r²SCAN gives ZrPtSi (space group F-43m) a density ρ of 9.17 g cm⁻³, an E_compound − E_competing phases of 94 meV per atom and an atomisation energy per atom of 6.49 eV atom⁻¹. r²SCAN gives Sc3Sb2S (space group P-3m1) a density ρ of 5.01 g cm⁻³, an E_compound − E_competing phases of 63 meV per atom, an atomisation energy per atom of 4.75 eV atom⁻¹ and a N(E_F) of 0.32 per eV per atom. r²SCAN gives Co3SnGe2 (space group Pnma) a density ρ of 8.53 g cm⁻³, an E_compound − E_competing phases of 77 meV per atom, an atomisation energy per atom of 4.19 eV atom⁻¹ and a N(E_F) of 0.04 per eV per atom. r²SCAN gives RbCuTe2Se2 (space group P212121) a density ρ of 4.98 g cm⁻³, an E_compound − E_competing phases of 24 meV per atom and an atomisation energy per atom of 2.84 eV atom⁻¹. r²SCAN predicts that Ta2Zn3Al14Si (space group R-3m) has a density ρ of 5.12 g cm⁻³, an E_compound − E_competing phases of 112 meV per atom, an atomisation energy per atom of 3.80 eV atom⁻¹ and a N(E_F) of 0.42 per eV per atom. r²SCAN gives WC-type ZrSe a density ρ of 7.02 g cm⁻³, an E_compound − E_competing phases of -141 meV per atom, an atomisation energy per atom of 5.66 eV atom⁻¹ and a N(E_F) of 0.08 per eV per atom. r2SCAN+rVV10 gives Sc2GeSe4 (space group R-3m) a density ρ of 4.79 g cm⁻³, an E_compound − E_competing phases of 96 meV per atom and an atomisation energy per atom of 4.71 eV atom⁻¹. HSE06 predicts that Cu2SiP2 (space group I-42d) has a density ρ of 4.54 g cm⁻³ and an E_compound − E_competing phases of 8 meV per atom. r2SCAN+rVV10 predicts that CuN3 (space group I4_1/amd) has a density ρ of 3.85 g cm⁻³, an E_compound − E_competing phases of 598 meV per atom and an atomisation energy per atom of 4.07 eV atom⁻¹. Experiment gives CuN3 (I41/a) a density of 3.26 g/cm³ (293 K). r²SCAN gives ZnGaTiN3 (space group P2_1) a density ρ of 5.29 g cm⁻³, an E_compound − E_competing phases of 19 meV per atom and an atomisation energy per atom of 4.80 eV atom⁻¹. r2SCAN+rVV10 predicts that NiAs-type MgSe (space group P63/mmc) has a density ρ of 4.21 g cm⁻³, an E_compound − E_competing phases of 13 meV per atom and an atomisation energy per atom of 3.72 eV atom⁻¹. Experimentally, MgSe (cubic) has a density of 4.2 g/cm³. Experimentally, MgSe (phase not stated) has a cohesive energy of 662 kJ/mol (heats of formation). r²SCAN predicts that OsSi2 (space group P4/mmm) has a density ρ of 9.35 g cm⁻³, an atomisation energy per atom of 6.00 eV atom⁻¹ and a N(E_F) of 0.184 per eV per atom. In the lab, OsSi2 (orthorhombic, Cmce) shows a density of 9.66 g/cm³. r2SCAN+U gives NbV3O8 (space group Cm) a density ρ of 4.25 g cm⁻³ and an E_compound − E_competing phases of 30 meV per atom. r²SCAN predicts that half-Heusler TaPtGa has a density ρ of 13.58 g cm⁻³, an E_compound − E_competing phases of -90 meV per atom and an atomisation energy per atom of 6.18 eV atom⁻¹. r2SCAN+rVV10 gives Ra6Pt2TlBi (space group Pmn2_1) a density ρ of 8.01 g cm⁻³, an E_compound − E_competing phases of 24 meV per atom, an atomisation energy per atom of 3.39 eV atom⁻¹ and a N(E_F) of 0.28 per eV per atom. r2SCAN+rVV10 predicts that cristobalite-like BPO4 has a density ρ of 2.85 g cm⁻³, an E_compound − E_competing phases of -182 meV per atom and an atomisation energy per atom of 6.06 eV atom⁻¹. As measured, it has a density of 2.802 g/cm³ (high-cristobalite type, X-ray density). r²SCAN predicts that CaHgSi (space group F-43m) has a density ρ of 6.11 g cm⁻³, an E_compound − E_competing phases of 215 meV per atom, an atomisation energy per atom of 2.67 eV atom⁻¹ and a N(E_F) of 0.05 per eV per atom. r2SCAN+rVV10 gives Sc13Os3Te8 (space group P-4n2) a density ρ of 6.22 g cm⁻³, an E_compound − E_competing phases of -15 meV per atom, an atomisation energy per atom of 5.28 eV atom⁻¹ and a N(E_F) of 0.46 per eV per atom. LDA gives YB (space group P6_3/mmc) a density ρ of 5.12 g cm⁻³, an E_compound − E_competing phases of 18 meV per atom and a N(E_F) of 0.81 per eV per atom. r2SCAN+rVV10 predicts that Sr4Sb2Se (space group Cc) has a density ρ of 4.76 g cm⁻³, an E_compound − E_competing phases of 12 meV per atom and an atomisation energy per atom of 3.86 eV atom⁻¹. r²SCAN gives ordered ScGa0.5Al2.5 (space group Pmmm) a density ρ of 3.61 g cm⁻³, an E_compound − E_competing phases of -1 meV per atom, an atomisation energy per atom of 4.10 eV atom⁻¹ and a N(E_F) of 0.30 per eV per atom. r²SCAN gives LiAu2Sn2 (space group Pmmn) a density ρ of 9.99 g cm⁻³, an E_compound − E_competing phases of 9 meV per atom, an atomisation energy per atom of 3.27 eV atom⁻¹ and a N(E_F) of 0.266 per eV per atom. r²SCAN gives L12 FePd3 a density ρ of 10.83 g cm⁻³, an E_compound − E_competing phases of 2 meV per atom, an atomisation energy per atom of 4.40 eV atom⁻¹ and a N(E_F) of 0.46 per eV per atom. PBEsol predicts that TiNb4O5 (space group P4/mmm) has a density ρ of 6.90 g cm⁻³, an E_compound − E_competing phases of 6 meV per atom and a N(E_F) of 0.32 per eV per atom.